Computed values

When thermal ALD of Ti5Si3 on Si/Ti-terminated Ti5Si3(0001) from TiCl4, then Si2H6 (doses: 10 Pa for 2 s then 100 Pa for 10 s, with 5 s purges) is calculated with a mean-field microkinetic model on r2SCAN+rVV10//rev-vdW-DF2 (worse than guessing on published processes) (remark: this model missed its lab check; some by-products' volatility is assumed; no growth of Ti5Si3; that may be false, as this functional puts deposition too far uphill; not yet steady; the outcome rests on a by-product's vapour pressure, which is very unsure), the net areal density of Si atoms added per cycle at 200 °C is 0.018 atoms/nm² and the net areal density of Ti atoms added per cycle at 200 °C is 0.0092 atoms/nm².